First-principles data

| compound | space group | system | functional | remark | result |
|---|---|---|---|---|---|
| HCl-modified a-InGaZnO4 (1.7 HCl per nm² added to the bare surface) | - | recoil ejection of Cl from the surface, Cl coordinated to 1 Ga of the surface, topmost atom 0.61 Å higher, Cl kicked straight out along the normal, lateral cell area 1.16 nm², 0 K | r2SCAN+rVV10 on r2SCAN geometries | not checked against measurements; a learned potential made the glass | unrelaxed binding energy of Cl (cost of removal as a neutral atom, all atoms fixed) 4.45 eV |
| hydroxylated monoclinic ZrO2(001), with 7.5 bridging OH per nm² | - | surface O atom (bonded to 2 Zr, and to Si of the adsorbate; level with the adsorbate-free surface's top heavy atom) beside the adsorbed product of the step O-H* + SiMe3(NMe2) → O-SiMe3* + HNMe2, coverage 0.93 per nm² | r2SCAN ΔSCF on r2SCAN+rVV10 geometries | its lab check passed, but had no case like this; the product may have lower forms | BE(O 1s) relative to E_vac of the surface prior to adsorption (single-line experimental calibration) 535.50 eV; O 1s binding energy shift relative to the substrate peak 0.48 eV; initial-state component of the O 1s binding energy shift with respect to the substrate line -0.22 eV; O 1s final-state shift vs. the substrate line 0.70 eV |
| GaN(0001) with 0.75 ML Cl (relative to top-layer Ga) | - | reaction Ga* + Cl* + CF3COOH(g) → Ga(CF3COO)* + HCl(g) at a top Ga atom (originally bonded to 3 N and 2 Cl), 1.05 nm^2 surface supercell | rev-vdW-DF2//r2SCAN+rVV10 | not checked against measurements; the polar slab has an unscreened field | reaction energy of the ligand's uptake -0.46 eV |
| CH3OH* → CH3O* + H* on the Mo/Si-terminated (110) surface of tetragonal MoSi2 | - | - | rev-vdW-DF2 | not checked against measurements | reaction energy with each species adsorbed separately -0.34 eV |
| amorphous In2O3 | - | In atom (bonded to 5 O; 3.62 Å from the defect) at interstitial H (charge +1; as a hydroxyl; nearest metals In at 2.5 Å, In at 2.6 Å, In at 2.6 Å, In at 3.0 Å and In at 3.4 Å) | HSE06 on r2SCAN geometries | such values missed their lab check, which had only other elements; a learned potential made the glass | C_Q (e²qQ/h) of ¹¹⁵In 259 MHz |
| amorphous In-Ga oxide (In:Ga = 1:5) | - | O atom (bonded to 4 Ga; 2.84 Å from the defect) at an O vacancy holding one H (charge -1; as H on metal; the missing O was bonded to 1 In and 2 Ga; nearest metals Ga at 1.4 Å, Ga at 1.6 Å, In at 2.4 Å, Ga at 2.9 Å and Ga at 3.4 Å) | r²SCAN | not checked against measurements; a learned potential made the glass; metals trap two of the electrons, and in HSE06 such forms are almost never as stable as charge +1; without the cell's charged background, about 0.2 eV higher per unit of positive charge; with the core hole its sign may differ | initial-state chemical shift of the O 1s binding energy from its mean in the defect-free film -0.15 eV; initial-state ΔBE(O 1s) vs. the same atom without the defect -0.18 eV |
| gaseous TaS | - | name: tantalum monosulfide | binary-encounter-Bethe (BEB) theory on G0W0 levels//ωB97X-D3(BJ) | not checked against measurements; a ground state's spin is unsure | rate coefficient for ionization by electron impact (Maxwell–Boltzmann distribution, k_BT_e = 2 eV) 1.3e-15 m³/s; rate coefficient for ionization by electron impact (Maxwell–Boltzmann distribution, k_BT_e = 3 eV) 7e-15 m³/s; rate coefficient for ionization by electron impact (Maxwell–Boltzmann distribution, k_BT_e = 5 eV) 3.1e-14 m³/s; rate coefficient for ionization by electron impact (Maxwell–Boltzmann distribution, k_BT_e = 10 eV) 1.1e-13 m³/s |
| non-crystalline In–Ga–Zn oxide with [In]:[Ga]:[Zn] = 2:1:3 | - | In atom (neighbours O at 2.10, 2.12, 2.20 and 2.28 Å; H at 1.79 Å; nearest metal Ga at 3.15 Å; 1.79 Å from the defect) at an O vacancy holding one H (charge -1; as H on metal; the missing O was bonded to 2 In and 2 Zn; nearest metals Zn at 1.7 Å, In at 1.8 Å, Zn at 2.0 Å, In at 2.4 Å and In at 3.5 Å) | HSE06 ΔSCF on r2SCAN geometries | not checked against measurements; a learned potential made the glass; it may ionize in a larger cell; metals trap two of the electrons, and in HSE06 such forms are almost never as stable as charge +1; without the cell's charged background, about 0.2 eV higher per unit of positive charge | core-electron binding energy shift ΔCEBE of In 3d from the In mean in the defect-free film -0.13 eV |
| amorphous indium gallium oxide with an atomic In:Ga ratio of 2:1 | - | O atom (bonded to 4 In; 3.27 Å from the defect) at interstitial H (charge +1; as a hydroxyl; nearest metals In at 2.5 Å, Ga at 2.6 Å, In at 2.6 Å, Ga at 2.8 Å and In at 2.8 Å) | r²SCAN | not checked against measurements; a learned potential made the glass; without the cell's charged background, about 0.2 eV higher per unit of positive charge; with the core hole its sign may differ | initial-state chemical shift of the O 1s binding energy from its mean in the defect-free film -0.14 eV; initial-state ΔBE(O 1s) vs. the same atom without the defect 0.01 eV |
| gas-phase protolysis Rh(EtCp)(chd) + HI → Rh(chd)I + EtCpH | - | EtCpH: 1-ethylcyclopentadiene, chd: 1,3-cyclohexadiene | ωB97X-D3(BJ) | - | Rh–C interatomic distance for the bond that reacts in the first reactant 2.21 Å; first-reactant Mayer bond order for the Rh–C bond that undergoes reaction 1.84; q(Rh) (Hirshfeld, reactant 1) 0.33 e; d(H–I) of the reacting bond in the second reactant 1.61 Å; Mayer bond order in reactant 2 of the H–I bond involved in the reaction 0.99 |
| gas-phase dissociation BPhCl2⁺ → BPhCl + Cl⁺ | - | - | ωB97M-V//ωB97X-D3(BJ) | not checked against measurements | dissociation energy at 0 K 9.09 eV |
| cubic yttrium(III) oxide | - | Ge substituting for Y neighboring a vacancy on the Y sublattice (Ge_Y–V_Y), charge -2, on the Y site with 6 O at 2.28 Å and the Y site with 6 O at 2.25 to 2.33 Å, atom: O with 3 Y at 2.13 to 2.24 Å, 2.6 Å from the defect | r2SCAN ΔSCF | such values missed their lab check | binding-energy shift of the O 1s photoemission peak from its position in the defect-free material -1.24 eV; initial-state contribution to the O 1s core-level shift relative to the perfect crystal -1.23 eV; screening contribution to the O 1s binding-energy shift with respect to the pristine crystal -0.01 eV |
| bilayer heterojunction with a PtSe2 top layer and a polar CuBiP2S6 bottom layer | - | √3×√3 on 1×1, 30° twist, polar layer lattice-matched by strain, its polarization P directed away from PtSe2, contact at its Cu-free surface | r2SCAN+rVV10 | not checked against measurements | energy of the PtSe2 valence-band top with respect to the polar layer's valence-band top 0.548 eV; top of the PtSe2 valence band referred to the vacuum level under the polar layer -5.617 eV; ΔEC (PtSe2 − polar layer) -0.102 eV; E_CBM(PtSe2) − E_vac(below the polar layer) -4.053 eV |
| SiO2(101) (α-cristobalite, 4.9 single silanols/nm²) | - | band of the C-N stretch of N bonded to C and Mo (mixed with the Mo-N stretch of N bonded to C and Mo; the higher in wavenumber of 2 such; one mode per cell) at the reacting site after the step O-H* + Mo(NtBu)2(NMe2)2 → O-Mo(NtBu)2(NMe2)* + HNMe2, supercell cross-section 1.6 nm² | rev-vdW-DF2 | the product may have lower forms | average bond length for the stretching mode 1.448 Å |
| hydrogen-terminated germanium (110) with one Ge-H bond per top-layer atom | - | etch step (*Ge)(*GeH)Ge(OH)2 + H2O(g) + H2O(g) → (*GeH)Ge(OH)3 + *GeH + H2O(g) (H2O breaking the Ge-Ge back bond, with a second H2O as the proton's relay; once the site has reacted with 1 H2O), supercell cross-section 1.36 nm² | transition-state theory on HSE06-D3(BJ)//r2SCAN+rVV10 with a ωB97M-V cluster correction | r2SCAN+rVV10 missed its lab check on barriers | log10 of the elementary-step rate constant in s⁻¹ from the adsorbed state at T = 25 °C -4.9; log10 of the elementary-step rate constant in s⁻¹ from the adsorbed state at T = 250 °C 2.7; log10 of the elementary-step rate constant in s⁻¹ from the adsorbed state at T = 600 °C 6.8 |
| PbZrO3 (lead zirconium oxide) | Pbam | Bi substituting for Zr (Bi_Zr) | r²SCAN | this charge state isn't settled | d_min(Bi–O), q = +1 2.08 Å; Δr(Bi) from the lattice site, q = +1 0.07 Å; d_min(Bi–O), q = -1 2.27 Å; Δr(Bi) from the lattice site, q = -1 0.07 Å; d_min(Bi–O), q = -3 2.28 Å; Δr(Bi) from the lattice site, q = -3 0.44 Å |